We ran r²SCAN ΔSCF on r²SCAN+rVV10 geometries on a surface Mo atom (bonded to 10 Mo, and to Si of the adsorbate; 0.1 Å above the adsorbate-free surface's top heavy atom) beside intact adsorbed SiH3 on bare Mo(110) (coverage 0.89 per nm²) (remark: its lab check passed, but had no case like this; at best metastable, as a reacted form is lower) and found that its BE(Mo 3d5/2) relative to the Fermi edge with single-line experimental calibration is 227.67 eV, its binding energy offset of the molybdenum 3d5/2 photoemission peak from the substrate's own peak is -0.23 eV, its Mo 3d5/2 CLS in the initial-state approximation, relative to the substrate peak is -0.14 eV and its ΔBE_final(Mo 3d5/2) vs. substrate peak is -0.09 eV. When a Mo atom (bonded to 1 O at 2.47 Å, 1 Cl at 2.48 Å and 9 Mo at 2.53 to 3.23 Å; bonded to the added Cl; in the electrode's outer plane) at interstitial Cl (2.2 Å into the amorphous Al2O3 from the electrode's outer plane) in a stack of a-Al₂O₃ between two Mo(110) contacts (6.2 extra O/nm²) is calculated with LAK ΔSCF on r²SCAN geometries (remark: atoms' shifts narrowly missed their lab check; one small model of the interface; the stack has a lower, rebuilt form; includes a wider rearrangement of the stack), the Mo 3d5/2 CEBE (zero at E_F, scale calibrated to one measured line) is 227.92 eV and the Mo 3d binding energy shift with respect to the average peak position within the electrode without the defect is -0.20 eV. When a Mo atom (bonded to 1 Si at 2.47 Å and 12 Mo at 2.62 to 3.15 Å; bonded to the added Si; 2.3 Å into the electrode from the electrode's outer plane) at Si on Mo's site (0.4 Å into the electrode from the electrode's outer plane) in a stack of Mo(110)–monoclinic HfO₂(010)–Mo(110) junction with O added at an areal density of 5.6 nm⁻² is calculated with LAK ΔSCF on r²SCAN geometries (remark: atoms' shifts narrowly missed their lab check; one small model of the interface; includes a wider rearrangement of the stack), the Mo 3d5/2 CEBE (zero at E_F, scale calibrated to one measured line) is 228.00 eV and the Mo 3d binding energy shift with respect to the average peak position within the electrode without the defect is -0.18 eV. When a Mo atom (bonded to 2 O and 2 Cl, and to 2 O of the surface) of intact adsorbed MoO2Cl2 on hydroxylated h-La₂O₃(0001) with 10.0 OH nm⁻² (coverage 0.83 per nm²) is calculated with PBEsol ΔSCF on r²SCAN+rVV10 geometries (remark: its lab check passed, but had no case like this; one of several forms of this termination; the surface is metastable, as it has a lower form; partly dissociated, with a bond stretched by over 18%; its calibration, in a metal, may not carry over; a bond of the surface opens; a little less sure, as it converged slowly; less sure for a transition metal in a compound), the Mo 3d5/2 core-level binding energy (CLBE, from the surface's pre-adsorption vacuum level, aligned to one measured peak) is 235.44 eV. We ran PBEsol ΔSCF on r²SCAN+rVV10 geometries on a Mo atom (bonded to 2 O and 2 Cl, and to Cu of the surface) of intact adsorbed MoO2Cl2 on bare (100)-oriented copper surface (coverage 0.99 per nm²) (remark: its lab check passed, but had no case like this; its calibration, in a metal, may not carry over; at best metastable, as a reacted form is lower; less sure for a transition metal in a compound) and found that its BE(Mo 3d5/2) relative to the Fermi edge with single-line experimental calibration is 229.49 eV. When a Mo atom (in ClMoO2; bonded to 2 O and Cl, and to 2 O of the surface) of reacted MoO2Cl2 (split into ClMoO2 (on O and Zr) and Cl (on Zr)) on bare m-ZrO₂(001) surface (coverage 0.93 per nm²) is calculated with HSE06 ΔSCF on r²SCAN+rVV10 geometries (remark: its lab check passed, but had no case like this; the surface is metastable, as it has a lower form; its calibration, in a metal, may not carry over; other products may be lower; less sure, as electrons probably drifted into a level that the hole pulls down; functionals disagree widely; less sure for a transition metal in a compound), the Mo 3d5/2 core-level binding energy (CLBE, from the surface's pre-adsorption vacuum level, aligned to one measured peak) is 239.17 eV. When a Mo atom (in ClMoO2; bonded to 2 O and Cl, and to 2 O of the surface) of reacted MoO2Cl2 (split into ClMoO2 (on Ga and O) and Cl (on Ga)) on bare β-Ga2O3(010) (coverage 0.73 per nm²) is calculated with PBEsol ΔSCF on r²SCAN+rVV10 geometries (remark: its lab check passed, but had no case like this; the surface is metastable, as it has a lower form; its calibration, in a metal, may not carry over; other products may be lower; less sure, as electrons probably drifted into a level that the hole pulls down; functionals disagree widely; less sure for a transition metal in a compound), the Mo 3d5/2 core-level binding energy (CLBE, from the surface's pre-adsorption vacuum level, aligned to one measured peak) is 237.83 eV.